Within PBE0-D3(BJ)//ωB97X-D3(BJ), the loss of H⁻ from SbH2(NiPr2) on gas-phase electron attachment to leave neutral SbH(NiPr2) (remark: not checked against measurements) is found to have a minimum energy thermochemically required for the reaction at 0 K of 1.90 eV.